Simulation summary

compound & space group & case & theory & remark & NQCC of ¹¹⁵In [MHz] & integrated spin magnetization in the atom's Voronoi volume [electrons] \\
\hline
bixbyite In2O3 & Ia-3 & Zn on In's site, charge +1, spin 1, on the In site with 6 O at a mean 2.19 Å, about C2 symmetry, nucleus: In with 6 O at 2.15 to 2.26 Å, 2.26 Å from the atom with the most spin, mean of 2 alike & DD-PBE0 on HSE06 geometries & a lower, rearranged state exists & 169 & -0.005 \\